Relaxed structures from a DFT study of the etch step (*N)2SiF2 + HCl(g) → (*N)SiClF2 + *NH (HCl breaking the Si-N back bond; once the site has reacted with 1 HF) on amorphous Si3N4 with 4.3 NH2 and 4.3 NH per nm²

They can include metastable forms, forms that only their symmetry keeps from distorting, and reference structures, such as a clean host or a free molecule. Many lattices were held, and may come from another functional. Learned potentials proposed many of the starting structures, and made any amorphous part.

A slab (1 Cl, 2 F, 28 H, 45 N and 31 Si atoms), relaxed in r2SCAN+rVV10 with the first 39 atoms held:
107
Lattice="10.7284 0 0 0.5929 10.8538 0 0 0 25" pbc="T T F"
H 2.188 4.547 6
H 5.754 2.33 6.18
H 10.494 4.261 6.169
H 3.997 7.335 6.398
H 6.981 8.052 6.418
H 3.483 2.948 6.589
H 6.258 10.457 6.727
H 5.228 4.859 6.786
Si 1.007 4.577 6.898
H 1.956 8.568 7.009
H 10.335 1.802 7.179
N 3.734 6.919 7.282
Si 5.192 1.868 7.478
N 3.711 2.662 7.536
N 8.811 6.255 7.483
H 2.967 10.382 7.474
N 5.474 0.144 7.553
H 8.732 0.884 7.606
H 11.187 8.916 7.608
N 0.959 6.191 7.706
Si 7.428 7.49 7.714
N 8.138 0.096 7.828
Si 4.791 5.75 7.882
Si 2.231 7.385 7.867
N 10.335 8.554 8.019
N 1.193 3.546 8.275
Si 10.277 6.88 8.401
N 3.258 10.443 8.433
Si 10.619 2.415 8.501
N 6.178 6.616 8.522
Si 6.697 0.455 8.707
N 6.376 2.136 8.839
Si 2.889 3.427 8.774
Si 9.291 9.658 8.783
Si 8.696 4.95 8.914
N 7.897 8.588 8.904
N 9.094 3.269 8.985
N 3.942 4.813 9.137
N 2.371 7.853 9.543
Si 2.246 0.792 9.613
N 0.531 1.138 9.558
Si 3.487 9.256 9.638
Si 7.487 3.03 9.841
N 9.808 5.975 9.779
N 7.278 4.739 9.889
N 3.031 2.269 10.012
N 4.991 8.656 10.029
Si 6.66 8.913 10.051
Si 6.465 6.214 10.22
N 7.114 10.528 10.343
N 9.647 10.52 10.323
Si 3.977 5.114 10.813
N 3.384 10.564 10.83
Si 10.52 0.271 10.9
H 0.229 3.703 10.936
Si 1.979 7.081 11.128
N 7.083 7.593 11.095
N 5.056 6.294 11.237
N 2.389 5.383 11.403
Si 10.024 5.751 11.445
N 7.735 2.425 11.451
Si 8.425 10.331 11.529
Si 3.693 2.456 11.594
N 4.674 3.792 11.561
N 10.298 4.051 11.627
Si 4.742 7.938 11.636
N 0.966 9.702 11.633
N 0.388 7.061 11.742
N 4.778 1.258 12.125
N 3.063 8.012 12.141
N 10.502 1.403 12.244
Si 4.467 10.698 12.187
Si 9.333 2.757 12.264
Si 10.635 8.57 12.443
N 8.963 8.864 12.386
H 5.142 3.97 12.455
N 8.737 6.024 12.53
Si 6.446 1.752 12.555
Si 7.919 7.506 12.595
N 5.312 9.273 12.585
N 2.34 2.783 12.688
Si 2.146 9.341 12.821
N 7.395 0.384 12.914
Si 2.226 4.501 12.902
Si 1.231 1.562 13.216
N 2.38 0.01 13.305
H 8.64 5.34 13.276
H 5.46 9.23 13.594
H 7.81 10.687 13.747
N 6.132 2.869 13.808
F 0.99 4.921 13.805
N 9.006 3.252 13.885
F 3.424 4.957 13.855
N 0.899 8.794 13.879
N 7.071 7.518 14.067
H 6.88 3.437 14.178
H 2.778 0.003 14.277
H 9.873 3.529 14.341
H 5.506 2.527 14.531
H 8.584 2.541 14.472
H 6.732 6.671 14.496
H 1.013 8.088 14.595
H 6.912 8.325 14.653
N 0.819 1.854 14.835
H 0.111 1.269 15.258
Cl 5.274 10.789 15.321
H 1.576 2.016 15.488

A slab (2 F, 27 H, 45 N and 31 Si atoms), relaxed in r2SCAN+rVV10 with the first 39 atoms held:
105
Lattice="10.7284 0 0 0.5929 10.8538 0 0 0 25" pbc="T T F"
H 2.188 4.547 6
H 5.754 2.33 6.18
H 10.494 4.261 6.169
H 3.997 7.335 6.398
H 6.981 8.052 6.418
H 3.483 2.948 6.589
H 6.258 10.457 6.727
H 5.228 4.859 6.786
Si 1.007 4.577 6.898
H 1.956 8.568 7.009
H 10.335 1.802 7.179
N 3.734 6.919 7.282
Si 5.192 1.868 7.478
N 3.711 2.662 7.536
N 8.811 6.255 7.483
H 2.967 10.382 7.474
N 5.474 0.144 7.553
H 8.732 0.884 7.606
H 11.187 8.916 7.608
N 0.959 6.191 7.706
Si 7.428 7.49 7.714
N 8.138 0.096 7.828
Si 4.791 5.75 7.882
Si 2.231 7.385 7.867
N 10.335 8.554 8.019
N 1.193 3.546 8.275
Si 10.277 6.88 8.401
N 3.258 10.443 8.433
Si 10.619 2.415 8.501
N 6.178 6.616 8.522
Si 6.697 0.455 8.707
N 6.376 2.136 8.839
Si 2.889 3.427 8.774
Si 9.291 9.658 8.783
Si 8.696 4.95 8.914
N 7.897 8.588 8.904
N 9.094 3.269 8.985
N 3.942 4.813 9.137
N 2.371 7.853 9.543
Si 2.258 0.79 9.62
N 0.539 1.144 9.56
Si 3.496 9.258 9.629
Si 7.488 3.027 9.843
N 9.808 5.973 9.78
N 7.28 4.742 9.9
N 3.039 2.274 10.022
N 4.992 8.625 10.002
Si 6.65 8.92 10.048
Si 6.454 6.215 10.219
N 7.111 10.532 10.346
N 9.651 10.527 10.315
Si 3.977 5.114 10.813
N 3.435 10.557 10.801
Si 10.529 0.274 10.904
H 0.242 3.689 10.941
Si 1.99 7.094 11.132
N 7.072 7.597 11.101
N 5.053 6.297 11.257
N 2.399 5.387 11.418
Si 10.049 5.741 11.443
N 7.736 2.411 11.45
N 4.688 3.781 11.547
Si 8.436 10.331 11.515
Si 3.686 2.453 11.617
N 10.309 4.042 11.627
Si 4.714 7.959 11.626
N 0.968 9.694 11.615
N 0.399 7.054 11.734
N 3.051 8.036 12.149
N 4.75 1.256 12.214
N 10.51 1.392 12.254
Si 9.353 2.736 12.264
Si 4.374 10.71 12.264
H 5.176 4.003 12.411
Si 10.658 8.566 12.42
N 8.983 8.863 12.375
Si 6.439 1.741 12.548
N 8.783 6.042 12.552
Si 7.947 7.509 12.554
N 5.27 9.291 12.596
N 2.34 2.784 12.71
Si 2.142 9.404 12.849
N 7.389 0.369 12.909
Si 2.22 4.494 12.909
Si 1.281 1.487 13.244
H 8.595 5.308 13.23
N 2.34 0.033 13.295
H 5.821 9.154 13.439
H 7.9 10.662 13.746
N 6.19 2.823 13.847
F 1.002 4.952 13.82
N 8.994 3.257 13.875
F 3.437 4.936 13.869
N 0.881 8.791 13.876
N 7.03 7.648 14.024
H 6.866 3.513 14.135
H 6.296 6.964 14.178
H 5.306 2.872 14.329
H 9.872 3.472 14.347
H 8.529 2.558 14.444
H 1.024 8.045 14.545
N 0.752 1.887 14.83
H 7.609 7.682 14.856
H 10.755 1.277 15.189
H 1.496 1.938 15.516

A slab (1 Cl, 2 F, 28 H, 45 N and 31 Si atoms), relaxed in r2SCAN+rVV10 with the first 39 atoms held:
107
Lattice="10.7284 0 0 0.5929 10.8538 0 0 0 25" pbc="T T F"
H 2.188 4.547 6
H 5.754 2.33 6.18
H 10.494 4.261 6.169
H 3.997 7.335 6.398
H 6.981 8.052 6.418
H 3.483 2.948 6.589
H 6.258 10.457 6.727
H 5.228 4.859 6.786
Si 1.007 4.577 6.898
H 1.956 8.568 7.009
H 10.335 1.802 7.179
N 3.734 6.919 7.282
Si 5.192 1.868 7.478
N 3.711 2.662 7.536
N 8.811 6.255 7.483
H 2.967 10.382 7.474
N 5.474 0.144 7.553
H 8.732 0.884 7.606
H 11.187 8.916 7.608
N 0.959 6.191 7.706
Si 7.428 7.49 7.714
N 8.138 0.096 7.828
Si 4.791 5.75 7.882
Si 2.231 7.385 7.867
N 10.335 8.554 8.019
N 1.193 3.546 8.275
Si 10.277 6.88 8.401
N 3.258 10.443 8.433
Si 10.619 2.415 8.501
N 6.178 6.616 8.522
Si 6.697 0.455 8.707
N 6.376 2.136 8.839
Si 2.889 3.427 8.774
Si 9.291 9.658 8.783
Si 8.696 4.95 8.914
N 7.897 8.588 8.904
N 9.094 3.269 8.985
N 3.942 4.813 9.137
N 2.371 7.853 9.543
Si 2.258 0.79 9.62
N 0.541 1.148 9.565
Si 3.496 9.256 9.633
Si 7.485 3.039 9.827
N 9.805 5.974 9.779
N 7.277 4.748 9.89
N 3.044 2.28 10.025
N 4.992 8.62 10
Si 6.646 8.925 10.05
Si 6.457 6.223 10.222
N 9.658 10.516 10.306
N 7.118 10.538 10.351
Si 3.978 5.109 10.812
N 3.438 10.56 10.799
Si 10.53 0.264 10.908
H 0.234 3.681 10.945
Si 1.995 7.089 11.135
N 7.059 7.61 11.12
N 5.056 6.288 11.259
N 7.705 2.437 11.439
N 2.404 5.375 11.423
Si 10.038 5.74 11.441
Si 8.456 10.283 11.514
Si 3.659 2.457 11.628
N 4.699 3.776 11.581
N 10.298 4.039 11.625
Si 4.728 7.956 11.634
N 0.98 9.685 11.614
N 0.406 7.035 11.74
N 3.059 8.034 12.145
N 4.734 1.26 12.204
N 10.484 1.386 12.253
Si 9.347 2.737 12.273
Si 4.358 10.703 12.27
Si 6.435 1.65 12.429
Si 10.678 8.551 12.427
N 9.013 8.837 12.352
H 5.062 4.115 12.463
N 8.743 6.021 12.524
Si 7.955 7.515 12.576
N 5.256 9.296 12.602
N 2.319 2.776 12.716
N 7.335 0.298 12.868
Si 2.199 4.487 12.916
Si 2.146 9.4 12.863
N 2.334 0.039 13.294
Si 1.25 1.476 13.273
H 8.626 5.34 13.269
H 5.878 9.19 13.398
H 7.602 0.08 13.831
F 0.99 4.964 13.822
N 8.956 3.255 13.874
F 3.436 4.903 13.868
N 0.889 8.789 13.874
N 6.292 2.63 13.983
H 6.943 3.428 14.002
N 7.113 7.722 14.055
H 5.345 2.906 14.232
H 9.796 3.66 14.287
H 6.499 7.021 14.445
H 8.695 2.505 14.53
H 0.996 8.116 14.619
N 0.699 1.863 14.834
H 6.687 1.99 14.789
H 7.584 8.235 14.789
H 10.584 1.403 15.163
H 1.39 1.861 15.573
Cl 7.77 0.928 15.907

A slab (2 F, 27 H, 45 N and 31 Si atoms), relaxed in r2SCAN+rVV10 with the first 39 atoms held:
105
Lattice="10.7284 0 0 0.5929 10.8538 0 0 0 25" pbc="T T F"
H 2.188 4.547 6
H 5.754 2.33 6.18
H 10.494 4.261 6.169
H 3.997 7.335 6.398
H 6.981 8.052 6.418
H 3.483 2.948 6.589
H 6.258 10.457 6.727
H 5.228 4.859 6.786
Si 1.007 4.577 6.898
H 1.956 8.568 7.009
H 10.335 1.802 7.179
N 3.734 6.919 7.282
Si 5.192 1.868 7.478
N 3.711 2.662 7.536
N 8.811 6.255 7.483
H 2.967 10.382 7.474
N 5.474 0.144 7.553
H 8.732 0.884 7.606
H 11.187 8.916 7.608
N 0.959 6.191 7.706
Si 7.428 7.49 7.714
N 8.138 0.096 7.828
Si 4.791 5.75 7.882
Si 2.231 7.385 7.867
N 10.335 8.554 8.019
N 1.193 3.546 8.275
Si 10.277 6.88 8.401
N 3.258 10.443 8.433
Si 10.619 2.415 8.501
N 6.178 6.616 8.522
Si 6.697 0.455 8.707
N 6.376 2.136 8.839
Si 2.889 3.427 8.774
Si 9.291 9.658 8.783
Si 8.696 4.95 8.914
N 7.897 8.588 8.904
N 9.094 3.269 8.985
N 3.942 4.813 9.137
N 2.371 7.853 9.543
Si 2.257 0.789 9.62
N 0.538 1.143 9.56
Si 3.497 9.258 9.629
Si 7.488 3.028 9.843
N 9.808 5.973 9.779
N 7.28 4.742 9.9
N 3.039 2.274 10.022
N 4.992 8.625 10.002
Si 6.65 8.921 10.048
Si 6.453 6.215 10.218
N 7.111 10.532 10.346
N 9.65 10.527 10.315
Si 3.976 5.114 10.813
N 3.435 10.557 10.801
Si 10.528 0.274 10.904
H 0.242 3.69 10.94
Si 1.989 7.096 11.132
N 7.071 7.597 11.102
N 5.052 6.297 11.256
N 2.398 5.388 11.418
Si 10.05 5.742 11.443
N 7.735 2.413 11.45
N 4.686 3.782 11.547
Si 8.435 10.332 11.516
Si 3.685 2.453 11.617
N 10.31 4.043 11.627
Si 4.715 7.959 11.626
N 0.967 9.695 11.614
N 0.399 7.055 11.734
N 3.051 8.038 12.148
N 4.75 1.257 12.213
N 10.509 1.394 12.253
Si 9.353 2.739 12.263
Si 4.374 10.711 12.264
H 5.173 4.004 12.412
Si 10.657 8.567 12.421
N 8.981 8.863 12.377
Si 6.438 1.743 12.547
N 8.785 6.042 12.552
Si 7.947 7.507 12.555
N 5.27 9.292 12.596
N 2.339 2.785 12.709
Si 2.141 9.406 12.849
N 7.389 0.371 12.909
Si 2.217 4.495 12.909
Si 1.28 1.488 13.243
H 8.596 5.307 13.23
N 2.339 0.035 13.294
H 5.82 9.151 13.439
H 7.895 10.664 13.745
N 6.185 2.824 13.847
F 0.998 4.951 13.82
N 8.991 3.258 13.874
F 3.433 4.937 13.87
N 0.88 8.796 13.876
N 7.028 7.64 14.024
H 6.861 3.507 14.148
H 6.307 6.943 14.181
H 5.306 2.854 14.339
H 9.869 3.464 14.349
H 8.524 2.555 14.438
H 1.022 8.055 14.551
N 0.75 1.889 14.828
H 7.603 7.688 14.858
H 10.765 1.268 15.193
H 1.495 1.953 15.511
